Calculated properties

formula  space group  method  result
Co3Cu3Sn2  Pmm2  PBE  calculated band gap 0.00 eV
MgSnNb2O8  Amm2  SevenNet-l3i5 (machine-learned potential)  lowest optical phonon at the zone centre (negative if imaginary) -150.3 cm⁻¹
Hg2BiBr  R-3m  r2SCAN  formation energy -0.13 eV per atom
Li2PdAl  F-43m  vdW-DF2  density of states at the Fermi level 0.394 states/eV per atom; mean Fermi velocity 8.160 10⁵ m/s